Relaxed structures from a DFT study of one N2 molecule in amorphous Nb2O5

They can include metastable forms, forms that only their symmetry keeps from distorting, and reference structures, such as a clean host or a free molecule. Many lattices were held, and may come from another functional. Learned potentials proposed many of the starting structures, and made any amorphous part.

A cell of the film with one added N2 (2 N, 30 Nb and 75 O atoms), relaxed in r2SCAN+rVV10:
107
Lattice="11.51 -0.0138 0.5725 -0.0095 10.7479 0.6406 0.5719 0.6494 11.3502" pbc="T T T"
O 5.215 1.59 0.389
Nb 3.192 1.657 0.396
O 9.998 1.432 0.702
O 5.414 5.472 0.672
Nb 2.369 6.675 0.758
O 10.361 5.393 0.907
Nb 5.686 3.293 1.026
Nb 10.053 7.32 0.989
O 3.743 3.355 1.136
N 0.665 3.705 1.286
O 3.984 7.735 1.365
O 7.44 2.606 1.501
O 0.693 6.967 1.645
O 1.934 1.182 1.7
O 8.184 10.555 1.922
Nb 8.928 1.691 2.224
O 3.103 5.718 2.215
N 1.08 3.949 2.288
O 6.348 7.554 2.48
Nb 6.673 9.525 2.518
O 5.78 4.511 2.747
Nb 4.906 6.34 2.686
O 9.834 7.588 2.903
O 9.482 3.373 2.95
O 0.88 9.371 3.028
O 10.746 0.859 3.094
Nb 0.869 0.514 3.155
O 5.383 2.174 3.314
O 5.47 10.437 3.503
O 8.197 5.827 3.739
O 2.94 0.36 3.932
O 8.29 1.006 3.888
Nb 11.638 7.764 3.934
O 4.179 7.738 3.996
O 7.816 9.026 4.069
O 0.856 2.099 4.299
Nb 4.597 0.664 4.428
Nb 9.144 4.328 4.508
O 1.27 6.937 4.528
Nb 5.592 3.685 4.574
O 4.979 5.595 4.646
O 10.893 4.815 4.723
Nb 8.436 7.432 4.721
O 7.391 3.305 4.957
O 4.129 2.532 5.235
O 10.192 8.104 5.321
O 1.736 4.474 5.471
O 0.447 10.216 5.484
O 6.452 0.545 5.733
O 6.726 7.345 5.71
Nb 4.842 7.404 5.689
Nb 8.273 1.219 5.788
O 9.728 2.785 5.775
O 4.748 9.409 5.841
Nb 11.696 3.328 6.035
O 8.849 5.898 6.178
Nb 1.304 6.105 6.342
O 5.492 3.94 6.638
O 4.185 0.653 6.666
O 3.26 6.591 6.667
O 0.395 7.718 6.782
O 9.37 10.588 6.909
O 0.552 2.528 7.084
Nb 4.441 2.551 7.276
O 11.119 5.136 7.286
Nb 10.912 9.315 7.269
O 7.83 1.928 7.557
Nb 5.416 9.862 7.681
O 2.825 3.196 7.83
O 4.966 7.937 7.799
Nb 9.345 5.858 8.017
O 9.417 8.015 8.13
O 7.187 9.564 8.217
O 8.552 4.254 8.434
O 1.653 5.911 8.366
O 2.493 8.582 8.668
O 5.515 2.277 8.837
Nb 3.356 6.811 8.755
Nb 1.337 2.412 8.883
O 11.57 9.877 8.902
O 4.769 5.543 8.995
O 1.899 0.61 9.142
Nb 7.361 2.848 9.12
O 7.715 6.588 9.151
O 4.822 10.127 9.44
O 11.049 1.482 9.641
O 10.467 5.997 9.598
Nb 8.223 8.678 9.558
Nb 1.358 9.527 9.799
Nb 6.08 6.373 10.167
O 8.946 10.233 10.209
O 8.325 1.905 10.3
O 2.747 2.784 10.312
O 11.97 3.821 10.388
O 6.721 4.386 10.444
O 4.315 7.542 10.397
O 6.575 8.295 10.485
Nb 11.907 5.66 10.683
O 2.372 6.123 10.681
Nb 9.922 0.727 10.814
O 11.938 7.813 10.832
O 2.597 9.123 11.284
Nb 4.875 9.677 11.285
O 9.089 7.976 11.421
O 11.121 9.916 11.848
O 4.022 11.184 11.88
O 6.466 10.25 12.112

A cell of the film with one added N2 (2 N, 30 Nb and 75 O atoms), relaxed in r2SCAN+rVV10:
107
Lattice="11.51 -0.0138 0.5725 -0.0095 10.7479 0.6406 0.5719 0.6494 11.3502" pbc="T T T"
Nb 3.106 1.629 0.402
O 9.944 1.407 0.732
O 5.257 5.402 0.662
Nb 2.39 6.633 0.761
N 8.001 4.96 0.913
O 10.646 5.436 0.946
Nb 10.181 7.376 0.983
Nb 5.576 3.237 1.058
O 3.677 3.296 1.247
O 3.98 7.696 1.358
O 1.748 1.259 1.644
O 7.278 2.359 1.586
O 0.75 7.065 1.635
O 8.2 10.436 1.924
Nb 8.826 1.58 2.257
O 3.052 5.694 2.25
O 6.343 7.497 2.423
Nb 6.658 9.466 2.512
O 5.79 4.503 2.749
Nb 4.888 6.313 2.685
O 9.399 3.31 2.907
O 9.882 7.592 2.9
O 0.909 9.418 3.054
Nb 0.804 0.567 3.155
O 10.643 0.793 3.154
O 5.322 2.183 3.299
Nb 0.154 7.826 3.364
O 5.504 10.443 3.502
O 8.227 5.826 3.742
O 2.933 0.371 3.85
O 8.214 0.941 3.943
O 4.232 7.751 3.98
O 7.786 8.958 4.078
O 0.868 2.178 4.235
Nb 4.572 0.649 4.404
Nb 9.154 4.29 4.451
O 1.29 6.952 4.513
Nb 5.582 3.677 4.578
O 10.911 4.785 4.643
O 4.957 5.581 4.645
Nb 8.476 7.407 4.746
O 7.386 3.308 4.945
O 4.122 2.506 5.238
O 10.217 8.132 5.325
O 1.759 4.502 5.447
O 0.443 10.275 5.512
O 6.748 7.294 5.73
Nb 4.878 7.408 5.682
O 6.413 0.623 5.83
Nb 8.275 1.24 5.831
O 9.733 2.788 5.751
O 4.794 9.422 5.823
Nb 11.711 3.383 6.003
O 8.879 5.89 6.192
Nb 1.322 6.139 6.323
O 5.483 3.915 6.628
O 3.284 6.617 6.642
O 4.111 0.615 6.663
O 0.421 7.748 6.776
O 9.359 10.595 6.937
O 0.546 2.563 7.061
Nb 4.437 2.516 7.262
O 11.147 5.164 7.254
Nb 10.916 9.339 7.277
O 7.892 1.946 7.595
Nb 5.412 9.893 7.682
O 2.833 3.2 7.804
O 4.994 7.959 7.779
Nb 9.347 5.861 8.035
O 9.418 8.018 8.137
O 7.18 9.565 8.246
O 1.7 5.931 8.344
O 8.56 4.261 8.477
O 2.544 8.624 8.596
Nb 3.396 6.844 8.723
O 5.544 2.224 8.796
Nb 1.331 2.431 8.848
O 4.803 5.571 8.933
O 11.574 9.902 8.904
O 1.92 0.647 9.11
Nb 7.357 2.844 9.154
O 7.733 6.575 9.183
O 4.844 10.149 9.466
O 11.047 1.514 9.636
O 10.515 6.013 9.578
Nb 8.223 8.676 9.573
Nb 1.421 9.543 9.755
O 0.525 3.843 9.868
Nb 6.068 6.355 10.172
O 0.502 7.857 10.196
O 8.942 10.23 10.239
O 8.312 1.896 10.339
O 2.794 2.801 10.27
O 6.627 4.345 10.443
O 4.338 7.562 10.363
O 6.615 8.258 10.548
Nb 11.985 5.684 10.638
O 2.438 6.089 10.672
Nb 9.939 0.733 10.814
O 2.635 9.108 11.232
Nb 4.832 9.684 11.297
O 9.232 7.99 11.399
N 9.018 4.892 11.538
O 5.689 2.222 11.688
O 11.195 9.945 11.841
O 3.936 11.148 11.963
O 6.416 10.261 12.127

A cell of the film with one added N2 (2 N, 30 Nb and 75 O atoms), relaxed in r2SCAN+rVV10:
107
Lattice="11.51 -0.0138 0.5725 -0.0095 10.7479 0.6406 0.5719 0.6494 11.3502" pbc="T T T"
Nb 3.245 1.674 0.343
O 3.73 3.476 0.606
O 5.503 5.545 0.687
Nb 2.351 6.74 0.692
O 5.229 1.558 0.759
Nb 5.716 3.334 0.996
Nb 10.053 7.152 1.013
O 8.01 0.137 1.31
O 3.951 7.781 1.349
O 9.833 9.194 1.276
O 7.497 2.881 1.491
O 0.707 7.089 1.554
O 2.053 1.295 1.697
O 3.042 5.709 2.09
Nb 8.967 1.848 2.151
O 6.269 7.556 2.548
Nb 6.662 9.567 2.54
O 5.451 4.388 2.726
Nb 4.852 6.345 2.67
O 10.797 0.961 2.879
Nb 0.873 0.538 3.037
O 9.534 3.476 2.957
O 9.893 7.162 2.998
O 0.826 9.41 2.952
O 5.522 2.049 3.5
O 5.429 10.303 3.59
O 8.357 1.123 3.822
O 8.033 8.979 3.788
O 2.914 0.403 3.932
O 8.021 5.723 3.859
Nb 11.619 7.764 3.906
O 4.031 7.671 3.99
O 0.83 2.133 4.18
O 1.272 6.897 4.436
Nb 4.561 0.653 4.51
Nb 5.577 3.658 4.624
Nb 9.167 4.307 4.586
O 5.139 5.647 4.64
O 10.929 4.778 4.745
Nb 8.422 7.389 4.664
O 7.382 3.272 4.987
O 4.07 2.585 5.275
O 10.196 8.114 5.269
O 0.401 10.261 5.348
O 1.777 4.458 5.417
Nb 4.821 7.414 5.64
O 6.755 7.55 5.636
Nb 8.216 1.146 5.704
O 9.751 2.78 5.811
O 4.604 9.371 5.884
Nb 11.759 3.303 6.004
O 8.904 5.914 6.183
O 6.571 10.952 6.188
Nb 1.315 6.097 6.282
O 4.457 0.693 6.637
O 3.286 6.578 6.622
O 5.505 3.957 6.688
O 0.419 7.699 6.679
O 9.322 10.488 6.73
O 0.714 2.418 7.033
Nb 10.907 9.31 7.139
Nb 4.453 2.584 7.349
O 11.168 5.077 7.299
O 7.491 1.907 7.421
Nb 5.554 9.77 7.649
O 5.06 7.866 7.789
O 2.876 3.261 7.898
Nb 9.372 5.808 8.022
N 9.907 1.4 8.053
O 9.475 7.987 8.119
O 1.698 5.869 8.287
O 7.307 9.532 8.274
O 8.553 4.207 8.411
O 2.454 0.576 8.477
O 2.504 8.52 8.568
Nb 3.398 6.807 8.715
O 11.659 9.913 8.691
Nb 1.432 2.144 8.842
N 10.117 2.104 8.889
O 5.378 2.39 9.04
O 4.792 5.531 9.029
Nb 7.269 2.813 9.085
O 7.759 6.557 9.137
O 4.953 10.106 9.379
O 10.536 6.069 9.571
Nb 8.345 8.599 9.589
Nb 1.511 9.713 9.633
Nb 0.493 5.492 9.929
O 8.109 1.759 10.239
O 11.949 3.691 10.216
Nb 6.113 6.379 10.175
O 11.787 0.648 10.267
O 2.605 2.555 10.3
O 9.151 10.136 10.271
O 6.759 4.378 10.449
O 4.349 7.555 10.376
O 6.633 8.285 10.455
O 2.316 6.247 10.564
O 11.796 8.344 10.964
O 2.669 9.246 11.134
Nb 4.958 9.664 11.229
O 9.096 7.727 11.401
O 4.177 11.232 11.749
Nb 9.87 11.311 11.696
O 10.419 2.24 11.84
O 6.555 10.189 12.103
O 11.226 5.942 12.154

A cell of the film with one added N2 (2 N, 30 Nb and 75 O atoms), relaxed in r2SCAN+rVV10:
107
Lattice="11.51 -0.0138 0.5725 -0.0095 10.7479 0.6406 0.5719 0.6494 11.3502" pbc="T T T"
O 5.163 1.624 0.395
Nb 3.151 1.726 0.352
O 9.921 1.482 0.666
O 5.327 5.48 0.679
Nb 2.234 6.689 0.858
Nb 5.631 3.331 1.042
O 10.44 5.394 1.015
O 3.694 3.403 1.135
Nb 10.086 7.306 1.122
O 3.88 7.746 1.394
O 7.391 2.638 1.481
O 1.808 1.442 1.645
O 0.66 7.111 1.745
O 8.146 10.559 1.914
Nb 8.88 1.744 2.21
O 3.011 5.696 2.265
O 6.263 7.565 2.5
Nb 6.637 9.537 2.495
Nb 4.811 6.369 2.691
O 1.059 9.519 2.732
O 5.748 4.564 2.756
O 9.44 3.399 2.942
Nb 0.849 0.522 2.993
O 10.721 0.88 2.989
O 9.903 7.82 3.008
O 5.395 2.222 3.301
O 5.48 10.49 3.487
O 8.271 5.883 3.68
O 2.995 0.45 3.788
O 8.33 1.038 3.888
O 4.071 7.777 4.021
Nb 11.565 8.172 4.126
O 7.74 9.025 4.062
Nb 4.629 0.72 4.389
O 0.755 1.886 4.451
Nb 9.115 4.351 4.521
O 1.107 7.015 4.511
Nb 5.562 3.75 4.577
O 4.919 5.644 4.648
O 10.898 4.713 4.715
Nb 8.314 7.436 4.764
O 7.357 3.328 4.933
O 4.125 2.583 5.23
O 1.676 4.48 5.439
O 9.967 8.001 5.513
O 6.559 0.392 5.637
O 11.672 9.714 5.56
Nb 4.747 7.459 5.703
Nb 8.264 1.232 5.787
O 9.669 2.809 5.81
O 6.647 7.342 5.765
O 4.738 9.461 5.843
Nb 11.651 3.293 6
O 8.704 5.747 6.187
Nb 1.257 6.123 6.3
N 1.932 0.367 6.385
O 5.483 4.035 6.642
O 4.43 0.771 6.695
O 3.19 6.626 6.673
N 2.159 10.091 6.659
O 0.45 7.778 6.827
O 9.43 10.668 6.949
O 0.382 2.738 7.174
Nb 4.439 2.654 7.296
O 11.049 5.266 7.258
Nb 10.771 9.202 7.304
O 7.655 1.933 7.536
Nb 5.487 9.867 7.687
O 2.747 3.173 7.758
O 4.876 7.997 7.807
Nb 9.258 5.807 8.012
O 9.422 7.98 8.169
O 7.226 9.495 8.262
O 1.587 5.904 8.377
O 8.541 4.193 8.486
Nb 3.266 6.857 8.79
O 2.375 8.572 8.75
O 5.411 2.386 8.912
Nb 1.279 2.464 8.884
O 11.443 9.851 8.892
O 4.695 5.565 8.995
Nb 7.292 2.838 9.144
O 7.652 6.576 9.14
O 1.823 0.644 9.15
O 4.864 10.153 9.456
O 11.001 1.485 9.64
O 10.36 5.934 9.648
Nb 8.201 8.618 9.673
Nb 1.248 9.571 9.887
O 2.773 2.844 10.231
Nb 5.995 6.369 10.171
O 8.255 1.859 10.291
O 8.894 10.191 10.285
O 4.265 7.569 10.4
O 11.98 3.829 10.514
O 6.671 4.407 10.453
O 6.561 8.273 10.548
Nb 11.845 5.686 10.687
O 2.288 6.17 10.731
Nb 9.884 0.736 10.827
O 11.841 7.825 10.861
O 2.536 9.162 11.272
Nb 4.749 9.703 11.298
O 9.106 7.961 11.555
O 11.116 9.94 11.877
O 3.913 11.219 11.923
O 6.35 10.25 12.126

A cell of the film with one added N2 (2 N, 30 Nb and 75 O atoms), relaxed in r2SCAN+rVV10:
107
Lattice="11.3899 -0.5111 0.0413 -0.4884 11.5831 0.5263 0.0426 0.534 10.9137" pbc="T T T"
O 10.341 0.411 0.43
O 10.021 6.998 0.726
Nb 0.53 8.396 0.678
O 2.494 4.605 0.819
O 3.287 2.202 0.932
O 0.793 6.505 0.86
O 7.392 7.195 0.865
O 7.746 0.004 0.984
O -0.09 3.817 1.01
Nb 3.018 6.393 0.998
O 8.465 4.74 1.147
Nb 10.356 5 1.094
O 4.841 6.292 1.103
Nb 6.574 5.295 1.26
Nb 3.221 10.043 1.255
Nb 1.633 3.026 1.5
O 5.065 9.683 1.549
O 5.81 3.688 1.744
O 2.489 8.273 1.651
O 9.041 9.48 1.873
Nb 9.337 -0.2 1.959
O 5.595 1.12 2.1
O 0.057 8.945 2.476
O 0.725 1.498 2.621
Nb 5.819 11.031 2.662
O 2.872 10.908 2.831
O 10.505 5.298 2.96
O 2.844 6.169 3.028
O 9.111 1.229 3.087
O 1.997 3.619 3.21
O 6.545 5.832 3.157
O 8.588 7.555 3.329
Nb 5.383 2.63 3.406
O 7.369 10.335 3.654
Nb 10.091 8.521 3.789
O 4.5 4.152 4.088
O 10.008 10.457 4.059
O 7.024 2.607 4.206
Nb 0.466 0.769 4.297
O 4.065 1.486 4.253
Nb 2.759 4.994 4.377
Nb 7.257 6.808 4.54
O 5.112 10.793 4.51
O 9.848 3.411 4.646
O 5.769 8.267 4.673
Nb 3.08 10.7 4.842
Nb 10.508 5.205 4.901
O 1.137 10.836 4.918
Nb 8.798 1.913 4.993
O 0.965 5.36 5.046
O 10.725 7.252 4.979
O 3.312 8.917 5.019
O 8.56 5.691 5.221
O 7.684 0.246 5.259
O 10.354 0.829 5.378
O 1.635 1.624 5.537
O 8.182 8.582 5.625
Nb 6.782 10.092 5.59
O 3.55 6.225 5.806
Nb 4.599 7.804 6.209
Nb 3.378 1.644 6.325
O 3.073 3.752 6.289
O 6.305 6.626 6.314
O 5.332 2.123 6.546
O 3.25 11.365 6.625
O 8.167 2.42 6.761
O 10.425 4.779 6.894
O 5.41 9.519 6.921
O 10.316 9.125 7.236
O 3.079 8.45 7.443
O 7.702 10.104 7.532
O 5.57 4.383 7.562
Nb 3.77 4.951 7.601
Nb 8.577 8.318 7.594
Nb 6.569 2.441 7.843
N 1.697 6.082 7.849
N 0.799 6.734 7.802
O 8.522 6.374 7.918
O 4.659 6.663 8.071
O 6.696 0.513 8.245
O 3.118 1.668 8.168
O 1.425 10.564 8.209
Nb 6.59 6.007 8.394
O 11.191 0.071 8.478
Nb 9.551 4.539 8.478
O 7.681 4.108 8.625
O 6.829 8.03 8.61
Nb -0.306 10.227 8.85
Nb 6.205 10.219 8.898
O 10.231 2.784 8.978
Nb 2.626 9.232 8.993
O 3.326 4.174 9.176
O 9.265 8.68 9.36
O 5.496 2.588 9.523
O 0.641 8.62 9.514
O 4.383 9.941 9.462
Nb 11.194 1.41 9.754
O 10.289 5.381 9.905
Nb 3.72 2.292 10.007
O 6.373 5.743 10.175
O 2.949 7.704 10.175
O 1.465 2.442 10.291
O 7.302 10.088 10.362
O 4.082 0.542 10.549
O 1.873 10.32 10.827
O 10.727 9.832 10.885
Nb 8.678 8.924 11.286

A cell of the film with one added N2 (2 N, 30 Nb and 75 O atoms), relaxed in r2SCAN+rVV10:
107
Lattice="11.3899 -0.5111 0.0413 -0.4884 11.5831 0.5263 0.0426 0.534 10.9137" pbc="T T T"
O 10.324 0.505 0.269
Nb 0.613 8.421 0.572
O 2.825 2.109 0.677
O 10.089 7.05 0.783
O 7.602 0.285 0.948
O 0.889 6.552 0.888
O 7.427 7.344 0.86
O 2.702 4.657 1.04
O 0.006 3.916 1.128
O 8.521 4.862 1.191
Nb 3.093 6.447 1.207
Nb 10.418 5.113 1.268
Nb 6.703 5.533 1.277
O 2.539 8.487 1.33
O 4.906 6.504 1.358
O 4.803 9.92 1.538
O 5.841 3.871 1.598
Nb 1.609 3.112 1.685
O 9.005 9.697 1.664
Nb 9.224 -0.007 1.798
O 5.388 1.283 2.1
O 0.183 9.095 2.369
N 2.061 11.099 2.355
Nb 5.65 11.169 2.634
O 0.71 1.616 2.704
O 9.198 1.384 3.029
O 10.591 5.387 3.066
O 2.687 6.458 3.12
Nb 5.505 2.907 3.217
O 6.886 5.904 3.199
O 2.107 3.68 3.38
O 8.943 7.805 3.397
N 2.518 11.21 3.364
O 7.33 10.482 3.485
O 4.613 4.465 3.901
Nb 10.503 8.705 3.892
O 9.933 10.598 3.906
O 7.136 2.857 4.033
Nb 0.275 0.798 4.306
O 4.154 1.979 4.285
Nb 2.89 5.145 4.385
O 5.148 10.868 4.443
Nb 7.514 7.068 4.495
O 5.805 8.173 4.564
O 9.9 3.646 4.761
Nb 8.784 2.172 4.93
O -0.258 7.838 4.956
O 3.308 8.835 4.974
Nb 10.708 5.372 5.142
O 0.6 10.469 5.054
O 7.744 0.464 5.213
O 1.11 5.429 5.174
O 10.354 1.04 5.399
O 1.668 1.405 5.418
O 8.802 6.106 5.424
Nb 6.756 10.356 5.419
O 8.118 8.85 5.506
O 3.765 6.27 5.764
Nb 3.468 1.77 6.023
Nb 2.26 9.927 5.996
O 3.11 3.82 6.227
Nb 4.773 7.915 6.186
O 6.662 6.968 6.466
O 3.225 11.388 6.492
O 5.367 2.16 6.576
O 8.11 2.666 6.647
O 5.522 9.633 6.801
O 10.591 5.02 7.075
O 10.113 8.824 7.102
O 3.255 8.685 7.35
Nb 8.309 8.226 7.419
O 7.816 10.209 7.492
O 5.527 4.495 7.603
Nb 3.614 5.102 7.584
O 1.138 9.565 7.587
Nb 6.567 2.538 7.88
O 2.02 6.278 7.911
O 3.158 1.681 7.957
O 4.726 6.757 8.007
O 6.853 0.649 8.236
O 8.499 6.34 8.16
Nb 6.561 5.981 8.463
Nb 9.568 4.562 8.56
O 10.107 2.662 8.728
Nb 2.081 7.939 8.699
O 6.815 8.184 8.691
Nb 10.947 9.439 8.719
O 10.663 11.337 8.684
O 7.644 4.109 8.757
Nb 6.475 10.336 8.86
O 3.247 4.19 9.132
O 9.212 8.674 9.262
Nb 11.025 1.207 9.428
O 5.331 2.54 9.453
O 0.311 8.164 9.456
O 1.299 2.242 9.636
O 4.711 9.885 9.57
Nb 3.499 2.301 9.718
O 10.316 5.205 10.036
O 1.826 9.938 10.104
O 6.293 5.901 10.247
O 3.126 7.564 10.179
O 3.787 0.464 10.354
O 7.512 10.309 10.354
O 10.79 9.783 10.752
Nb 3.566 10.252 10.974
Nb 8.792 9.023 11.229

A cell of the film with one added N2 (2 N, 30 Nb and 75 O atoms), relaxed in r2SCAN+rVV10:
107
Lattice="11.3899 -0.5111 0.0413 -0.4884 11.5831 0.5263 0.0426 0.534 10.9137" pbc="T T T"
O 10.036 0.404 0.279
N 7.942 2.378 0.334
O 10.062 7.066 0.819
O 7.425 7.308 0.834
Nb 0.561 8.475 0.782
O 3.205 2.201 0.853
O 2.583 4.671 0.886
O 0.863 6.568 0.944
O 7.376 -0.1 1.03
O -0.044 3.901 1.104
Nb 10.406 5.076 1.199
Nb 3.035 6.421 1.185
O 4.878 6.392 1.226
O 8.521 4.883 1.253
Nb 6.626 5.433 1.258
O 2.511 8.482 1.425
O 4.94 9.681 1.408
Nb 1.638 3.03 1.548
O 5.87 3.774 1.67
Nb 8.966 -0.201 1.883
O 9.03 9.553 1.875
O 5.558 1.16 2.266
O 0.14 9.062 2.54
O 0.734 1.541 2.592
Nb 5.324 10.923 2.83
O 9.029 1.245 3.055
O 10.602 5.357 3.055
O 2.776 6.374 3.111
O 3.297 10.705 3.137
O 2.074 3.667 3.233
O 6.685 5.869 3.18
Nb 5.503 2.788 3.347
O 8.725 7.595 3.346
O 7.117 10.322 3.635
O 4.578 4.352 3.946
Nb 10.17 8.607 3.868
O 9.889 10.501 4.096
Nb 0.379 0.774 4.244
O 7.113 2.833 4.195
O 4.149 1.869 4.389
Nb 2.861 5.043 4.391
Nb 7.425 6.814 4.563
O 5.842 8.213 4.651
O 9.958 3.479 4.797
O 5.009 10.73 4.803
Nb 2.929 10.449 4.948
O 1.02 10.781 4.891
Nb 8.813 2.002 4.965
Nb 10.662 5.278 4.996
O 1.087 5.408 5.101
O 10.825 7.335 5.052
O 7.66 0.337 5.204
O 8.699 5.718 5.287
O 10.338 0.877 5.367
O 1.598 1.649 5.419
O 3.193 8.709 5.51
O 8.236 8.63 5.626
Nb 6.791 10.18 5.603
O 3.783 6.189 5.741
Nb 3.353 1.736 6.176
Nb 4.8 7.766 6.177
O 3.048 3.856 6.309
O 6.495 6.594 6.335
O 3.119 11.462 6.58
O 5.315 2.277 6.651
O 8.126 2.412 6.725
O 10.704 5.054 7.034
O 5.478 9.483 6.978
O 10.429 9.226 7.242
O 7.797 10.215 7.483
Nb 3.569 5.113 7.649
Nb 8.703 8.407 7.569
O 5.441 4.581 7.787
O 2.089 6.436 7.847
O 1.532 9.581 7.831
Nb 6.569 2.583 7.87
O 8.677 6.51 7.985
O 4.694 6.93 8.01
O 3.014 1.7 8.101
O 6.707 0.593 8.223
O 0.1 0.476 8.395
O 7.731 4.317 8.355
Nb 6.654 6.122 8.385
Nb 9.674 4.633 8.464
O 6.991 8.132 8.63
O 10.26 2.773 8.833
Nb 1.961 8.023 8.794
Nb -0.098 10.162 8.878
Nb 6.361 10.329 8.864
O 3.147 4.157 9.162
O 9.412 8.89 9.34
O 5.321 2.544 9.495
O 0.277 8.133 9.536
O 4.599 9.883 9.525
Nb 11.09 1.347 9.706
Nb 3.55 2.309 9.869
O 10.27 5.31 10.018
N 7.786 2.567 10.21
O 6.476 5.844 10.191
O 3.134 7.738 10.234
O 1.687 10.007 10.26
O 7.456 10.234 10.335
O 1.263 2.446 10.358
O 3.757 0.428 10.493
O 10.806 9.853 10.936
Nb 3.561 10.205 11.06
Nb 8.751 9.013 11.271

A cell of the film with one added N2 (2 N, 30 Nb and 75 O atoms), relaxed in r2SCAN+rVV10:
107
Lattice="11.3899 -0.5111 0.0413 -0.4884 11.5831 0.5263 0.0426 0.534 10.9137" pbc="T T T"
O 10.275 0.385 0.341
Nb 0.59 8.393 0.735
O 10.055 7.002 0.758
O 7.444 7.193 0.782
O 7.632 -0.071 0.922
O 3.324 2.285 0.997
O -0.045 3.863 0.964
O 2.582 4.673 1.039
Nb 10.344 5.045 0.972
O 0.858 6.52 1.004
O 8.472 4.734 1.111
Nb 3.308 10.005 1.084
Nb 6.575 5.288 1.199
O 5.143 9.694 1.231
O 4.899 6.349 1.404
Nb 3.062 6.43 1.433
Nb 1.605 3.1 1.535
O 5.785 3.677 1.676
O 2.45 8.383 1.805
O 9.025 9.483 1.802
Nb 9.203 -0.166 1.868
O 5.712 1.103 2.1
O 0.043 9.138 2.411
O 0.713 1.568 2.596
Nb 5.671 10.938 2.666
O 3.369 10.775 2.817
O 10.501 5.205 2.9
O 9.018 1.255 3.01
O 6.652 5.634 3.187
O 8.473 7.563 3.227
Nb 5.358 2.633 3.336
O 1.847 3.698 3.305
O 2.819 6.277 3.332
Nb 9.975 8.61 3.616
O 7.326 10.305 3.579
O 9.99 10.528 4.008
O 4.362 4.037 4.108
Nb 0.442 0.806 4.244
O 4.087 1.387 4.16
O 6.969 2.634 4.193
Nb 7.307 6.73 4.478
O 5.819 8.208 4.538
O 9.824 3.407 4.604
Nb 2.659 4.905 4.568
O 10.672 7.261 4.633
O 5.17 10.745 4.579
Nb 10.484 5.201 4.773
O 1.25 10.947 4.789
Nb 8.744 1.943 4.944
Nb 3.153 10.874 4.943
O 7.741 0.236 5.21
O 0.915 5.417 5.156
O 8.653 5.714 5.243
O 10.357 0.901 5.308
O 3.333 9.055 5.448
O 1.632 1.708 5.489
O 8.286 8.589 5.582
Nb 6.879 10.082 5.555
O 3.614 6.267 5.801
Nb 4.714 7.788 6.051
O 6.403 6.602 6.261
Nb 3.287 1.831 6.417
O 5.229 2.354 6.541
O 2.905 3.95 6.465
N 0.765 7.791 6.552
O 8.079 2.4 6.707
O 3.22 11.56 6.711
O 10.416 4.718 6.895
O 5.499 9.486 6.865
N -0.184 7.67 7.121
O 10.313 9.521 7.286
O 7.741 10.118 7.498
Nb 8.677 8.387 7.588
O 5.315 4.696 7.73
Nb 6.498 2.44 7.839
Nb 3.489 5.316 7.78
O 8.51 6.391 7.915
O 4.724 7.072 7.979
O 1.626 10.009 8.065
O 6.567 0.519 8.159
O 2.967 1.796 8.209
O 2.338 6.863 8.153
Nb 6.568 6.1 8.342
Nb 9.517 4.522 8.419
O 0.19 0.579 8.479
O 7.594 4.125 8.509
O 6.944 8.107 8.586
Nb 6.13 10.163 8.814
O 10.204 2.736 8.934
Nb -0.092 10.191 8.854
Nb 2.581 8.553 9.022
O 4.364 9.674 9.24
O 3.175 4.276 9.269
O 9.459 8.591 9.321
O 5.422 2.628 9.515
O 0.649 8.397 9.609
Nb 11.238 1.425 9.742
O 10.289 5.36 9.874
Nb 3.651 2.445 10.062
O 6.316 5.839 10.169
O 7.351 10.08 10.242
O 1.425 2.542 10.437
O 3.845 0.614 10.544
O 3.17 7.696 10.539
O 1.963 10.105 10.666
O 10.8 9.811 10.849
Nb 8.692 8.949 11.176
